DFT results

Compound, Case, Theory, Remark, Result
O vacancy near the interface of SiO2 on Si0.75Ge0.25(001) strained to Si, "d = 0.4 Å from interface 1 into a-SiO2, local coordination 2 × Si", DFT-HSE06, one site in one model; one charge is only metastable; this method missed its lab check, thermodynamic charge-state transition energy (+2/0) measured from the valence band top of amorphous SiO2 2.38 eV; (+2/0) charge transition level below the CBM of amorphous SiO2 5.10 eV; energy of the +1/0 transition level relative to the valence-band edge of Si0.75Ge0.25 -2.76 eV; E_CBM(Si0.75Ge0.25) − ε(+1/0) 3.68 eV; thermodynamic charge-state transition energy (+1/0) measured from the valence band top of amorphous SiO2 1.01 eV; (+1/0) charge transition level below the CBM of amorphous SiO2 6.46 eV
"V_C near the interface of SiO2 on the 4H polytype of SiC, (1-100) face", "4H-SiC side of interface 1, 0.2 Å deep, O_1Si_3 site", DFT-HSE06, one site in one model; one charge is only metastable; the defect moves or rebonds away from this site; its rebonding leaves an atom further out short of a bond; this method missed its lab check, thermodynamic charge-state transition energy (0/-1) measured from the valence band top of amorphous SiO2 5.96 eV; (0/-1) charge transition level below the CBM of amorphous SiO2 1.51 eV
interstitial O near the Si(001)/SiO2 interface, "bonded to 2 Si (charge +2) or 2 Si (charge -2), 0.4 Å into Si from interface 1", DFT-HSE06, one site in one model; one charge is only metastable; includes a wider rearrangement of the stack; the defect moves or rebonds away from this site; its depth differs with its charge; this method missed its lab check, "thermodynamic charge-state transition energy (+2/0) measured from the valence band top of amorphous SiO2 2.26 eV; (+2/0) charge transition level below the CBM of amorphous SiO2 5.21 eV; trap energy ET − EV for the +1/0 transition, referenced to the Si valence band -2.58 eV; thermodynamic transition level (+1/0), energy below the conduction band minimum of Si 3.71 eV; thermodynamic charge-state transition energy (+1/0) measured from the valence band top of amorphous SiO2 1.02 eV; (+1/0) charge transition level below the CBM of amorphous SiO2 6.46 eV"
O vacancy in the vicinity of the a-SiO2/a-ZrO2 interface, "a-ZrO2 side, 0.6 Å from interface 2, local coordination 1 Si + 2 Zr", DFT-HSE06, one site in one model; the glass itself may hold the carrier; includes a wider rearrangement of the stack; not converged with the cell's size; this method missed its lab check, thermodynamic charge-state transition energy (-1/-2) measured from the valence band top of amorphous SiO2 5.42 eV; (-1/-2) charge transition level below the CBM of amorphous SiO2 2.06 eV